Task: estimate the DFT-r2SCAN result for a (110)-oriented Pt5P2 surface (C2/c) (terminated by Pt over Pt and P and, on the other side, terminated by P over Pt).
Answer: surface energy γ̄ (mean of top and bottom surfaces) 1.46 J/m² and mean direction-averaged surface stress (tensile positive) 1.8 N/m

Q: What does DFT-r2SCAN give for a (001)-oriented LaCa2SbO6 surface (P21/c) (terminated by O over O and LaSb and, on the other side, terminated by O over Ca)?
A: The surface energy γ̄ (mean of top and bottom surfaces) is 1.08 J/m², the position of filled surface states above the valence band edge is 0.27 eV, the lowest empty surface level below the bottom of the conduction band is 0.87 eV and the mean direction-averaged surface stress (tensile positive) is 0.4 N/m.

Q: What does DFT-r2SCAN give for a (001)-oriented Al5V2Ge5 surface (Cmcm) (terminated by Ge over Al and, on the other side, terminated by AlGe over V2AlGe)?
A: The surface energy γ̄ (mean of top and bottom surfaces) is 1.00 J/m² and the mean direction-averaged surface stress (tensile positive) is 0.9 N/m.

Task: estimate the DFT-r2SCAN result for a (110)-oriented Pu2C3-type Y2C3 surface (terminated by 2 C over C and, on the other side, terminated by C over Y).
Answer: surface energy γ̄ (mean of top and bottom surfaces) 1.10 J/m² and mean direction-averaged surface stress (tensile positive) -0.6 N/m

Task: estimate the DFT-r2SCAN result for a (100)-oriented PtIr2V3 surface (P4/mmm) (terminated by Ir2Pt over 3 V and, on the other side, terminated by 3 V over Ir2Pt).
Answer: surface energy γ̄ (mean of top and bottom surfaces) 2.83 J/m² and mean direction-averaged surface stress (tensile positive) 0.8 N/m

Q: What does DFT-r2SCAN give for a (01-12)-oriented Cr3NiAg2Se8 surface (R-3m) (terminated by 2 Se over NiCr and, on the other side, terminated by Ag over 2 Se)?
A: The surface energy γ̄ (mean of top and bottom surfaces) is 0.60 J/m² and the mean direction-averaged surface stress (tensile positive) is 0.6 N/m.

Task: estimate the DFT-r2SCAN result for a (101)-oriented Cu2USi2 surface (I4/mmm) (terminated by U over Cu and, on the other side, terminated by Cu over Si).
Answer: surface energy γ̄ (mean of top and bottom surfaces) 1.80 J/m² and mean direction-averaged surface stress (tensile positive) 0.4 N/m

Q: What does DFT-r2SCAN give for the (101) surface of Ti2Bi (I4/mmm) (ending in Ti over Ti and Ti and, on the other side, ending in Bi over Ti)?
A: The surface energy γ̄ (mean of top and bottom surfaces) is 1.46 J/m² and the mean direction-averaged surface stress (tensile positive) is 0.9 N/m.

Task: estimate the DFT-r2SCAN result for a (010)-oriented InNi2Tb2 surface (Cmmm) (terminated by Tb over Ni and, on the other side, terminated by In over Tb).
Answer: surface energy γ̄ (mean of top and bottom surfaces) 1.23 J/m² and mean direction-averaged surface stress (tensile positive) 0.6 N/m

Q: What does DFT-r2SCAN give for a (10-11)-oriented In2Ti2N surface (R-3m) (terminated by In over In and, on the other side, terminated by Ti over N)?
A: The surface energy γ̄ (mean of top and bottom surfaces) is 1.44 J/m² and the mean direction-averaged surface stress (tensile positive) is 1.2 N/m.

Task: estimate the DFT-r2SCAN result for a (11-21)-oriented InCuEr surface (P-62m) (terminated by CuIn over Er and, on the other side, terminated by 2 Cu over 2 Er).
Answer: surface energy γ̄ (mean of top and bottom surfaces) 1.23 J/m² and mean direction-averaged surface stress (tensile positive) 1.1 N/m

Q: What does DFT-r2SCAN give for the (001) surface of Ni5Al3 (Cmmm) (ending in Ni2Al2 over Ni3Al and, on the other side, ending in Ni3Al over Ni2Al2)?
A: The surface energy γ̄ (mean of top and bottom surfaces) is 2.32 J/m² and the mean direction-averaged surface stress (tensile positive) is 2.9 N/m.